DFT results

the reaction MoBr4* + Si* → MoBr3* + SiBr* on Si-terminated Mo3Si(110) precovered with 17.7 Si per nm² (1.35 nm² cell) was studied in harmonic transition-state theory on RPBE//rev-vdW-DF2 (remark: the surface itself rearranges; an adsorbed state may be short-lived; the barrier may be too high, as the path starts above the reactants' lowest state; the search may have missed a lower arrangement of the layer; a lower path, on which other bonds change too, may exist; the barrier may be too low, as DFT didn't follow the whole path; DFT didn't follow the whole path), where its log10 of the site-normalized backward rate constant in s⁻¹ at unit coverages, 300 °C equals -13.1. the reaction Ir(C2H4)2(Cp)* → Ir(cyclo[CCHCHCHCH])(C2H4)2* + H* on Ir(100) was studied in harmonic transition-state theory on rev-vdW-DF2 (remark: this method missed its lab check on barriers; an adsorbate's ring lies on the surface, and has nearly left its metal), where its log10 of the site-normalized backward rate constant in s⁻¹ at unit coverages, 300 °C equals -22.3. CH3CH2OH* → CH3CHOH* + H* on Mo(110) precovered with 4.5 N(CH3)2/nm² (1.12 nm² surface supercell) was studied in harmonic transition-state theory on RPBE//rev-vdW-DF2 (remark: the layer rearranges into a higher form than its reference, and a lower one may exist), where its log10 of the site-normalized backward rate constant in s⁻¹ at unit coverages, 300 °C equals 8.8 and its log10 of the reactive uptake coefficient at 300 °C, excluding site blocking by the layer equals -18.8. Within harmonic transition-state theory on rev-vdW-DF2, AlH(CH3)2* → AlH(CH3)* + CH3* on the (110) face of IrAl, Al/Ir-terminated, with 2.9 CH2CHCH2 nm⁻² preadsorbed (1.02 nm² surface supercell) (remark: this method missed its lab check on clean surfaces' barriers; a bond is so stretched that an adsorbate may be little more than its pieces; the barrier may be far too high, as the path may not begin at the reactant's lowest pose) is found to have a log10 of the site-normalized backward rate constant in s⁻¹ at unit coverages, 300 °C of 0.1. Within harmonic transition-state theory on optB88-vdW//rev-vdW-DF2, the Langmuir–Hinshelwood step Si2H6* + I* → SiH3SiH2* + HI* on I-precovered (5.2 I per nm²), Si-terminated NbSi2(10-12) (1.53 nm² surface supercell) (remark: the same calculation in rev-vdW-DF2 missed its lab check on clean surfaces' barriers; the layer rearranges into a higher form than its reference, and a lower one may exist; the barrier may be too high, as the path starts above the reactants' lowest state) is found to have a log10 of the site-normalized backward rate constant in s⁻¹ at unit coverages, 300 °C of -11.9. the step SiH4* + F* → SiH3* + HF* on Rh(111) with a preadsorbed F coverage of 11.9 nm⁻² (1.01 nm² surface supercell) was studied in harmonic transition-state theory on r2SCAN+rVV10//rev-vdW-DF2 (remark: the same calculation in rev-vdW-DF2 missed its lab check on clean surfaces' barriers; an adsorbed state may be short-lived; a lower path, on which other bonds change too, may exist; the slab's lower magnetic state isn't used), where its log10 of the site-normalized backward rate constant in s⁻¹ at unit coverages, 300 °C equals -7.1. Within harmonic transition-state theory on r2SCAN+rVV10//rev-vdW-DF2, the formation of Mo(NH2)Br2* and HBr* from Mo(NH2)Br3* and H* on the (001) facet of β-Mo2N terminated by both molybdenum and nitrogen (remark: the same calculation in rev-vdW-DF2 missed its lab check on barriers; the path's real top is probably higher; only an estimate, as no saddle converged) is found to have a log10 of the site-normalized backward rate constant in s⁻¹ at unit coverages, 300 °C of 8.4. SiH3CH3* dissociation to CH3* and SiH3* on the Si-terminated CoSi2(111) surface at a precoverage of 5.4 Co nm⁻² (1.12 nm² surface supercell) was studied in harmonic transition-state theory on RPBE//rev-vdW-DF2 (remark: the program warned about an electronic state; only an estimate, as no saddle converged), where its log10 of the site-normalized backward rate constant in s⁻¹ at unit coverages, 300 °C equals 2.8. Within harmonic transition-state theory on RPBE//rev-vdW-DF2, the reaction Ru(cod)(CO)3* → Ru(CO)3* + cod* on Ru(0001) (cod: 1,5-cyclooctadiene) (remark: a ligand is bound by another atom than usual) is found to have a log10 of the site-normalized backward rate constant in s⁻¹ at unit coverages, 300 °C of -6.0. Within harmonic transition-state theory on RPBE//rev-vdW-DF2, SiH3Cl(ads) → SiH3(ads) + Cl(ads) on Me-amd-precovered (3.2 nm⁻²) Co/Si-terminated CoSi(100) (1.56 nm² cell, Me-amd: N,N'-dimethylacetamidinate) (remark: the layer rearranges into a lower form than its reference; the layer has a lower arrangement that the search missed) is found to have a log10 of the site-normalized backward rate constant in s⁻¹ at unit coverages, 300 °C of -0.5. Within harmonic transition-state theory on RPBE//rev-vdW-DF2, the reaction AlH(CH3)2* → AlH(CH3)* + CH3* on Al/Sc-terminated Al3Sc(111) precovered with 2.5 (MeCp) per nm² (2.03 nm² cell) (remark: the surface itself rearranges; may include a further rebuilding of the surface) is found to have a log10 of the site-normalized backward rate constant in s⁻¹ at unit coverages, 300 °C of 7.6 and a log10 of the reactive uptake coefficient at 300 °C, excluding site blocking by the layer of -11.4. Within harmonic transition-state theory on rev-vdW-DF2, the reaction Ti(CH3)2Cp2* → Ti(CH3)Cp2* + CH3* on Si/Ti-terminated Ti5Si3(0001) (remark: this method missed its lab check on barriers; the program warned about an electronic state; an adsorbate's ring lies on the surface, and has nearly left its metal) is found to have a log10 of the site-normalized backward rate constant in s⁻¹ at unit coverages, 300 °C of -22.6. the reaction SiH2Cl2* → SiHCl2* + H* on Si-terminated C54-TiSi2(111) precovered with 1.7 C6H6 per nm² (1.82 nm² cell) was studied in harmonic transition-state theory on rev-vdW-DF2 (remark: this method missed its lab check on clean surfaces' barriers), where its log10 of the site-normalized backward rate constant in s⁻¹ at unit coverages, 300 °C equals 7.9 and its log10 of the reactive uptake coefficient at 300 °C, excluding site blocking by the layer equals 0.0. the surface reaction Al(CH3)3(a) → Al(CH3)2(a) + CH3(a) on Al-terminated θ-CuAl2(001) in the presence of preadsorbed I (6.8 atoms nm⁻²) (1.46 nm² surface supercell) was studied in harmonic transition-state theory on RPBE//rev-vdW-DF2 (remark: the surface itself rearranges; the layer rearranges into a higher form than its reference, and a lower one may exist; only an estimate, as no saddle converged), where its log10 of the site-normalized backward rate constant in s⁻¹ at unit coverages, 300 °C equals 6.0. Within harmonic transition-state theory on optB88-vdW//rev-vdW-DF2, the reaction Al(C2H5)2(EtCp)* → Al(C2H5)2* + (EtCp)* on Al/Ru-terminated RuAl(110) (remark: the same calculation in rev-vdW-DF2 missed its lab check on barriers) is found to have a log10 of the site-normalized backward rate constant in s⁻¹ at unit coverages, 300 °C of 8.7 and a log10 of the reaction probability per incident gas molecule at 300 °C of 0.0. the reaction Si2H6* → 2 SiH3* on Si-terminated PtSi(011) (axes b < a < c) precovered with 17.7 Pt per nm² (1.58 nm² surface supercell) was studied in harmonic transition-state theory on r2SCAN+rVV10//rev-vdW-DF2 (remark: the same calculation in rev-vdW-DF2 missed its lab check on clean surfaces' barriers; a bond is so stretched that an adsorbate may be little more than its pieces; only an estimate, as no saddle converged; may be too fast, as any rise to the separated fragments isn't counted; a reactant or product has no intact minimum), where its log10 of the site-normalized backward rate constant in s⁻¹ at unit coverages, 300 °C equals -17.5.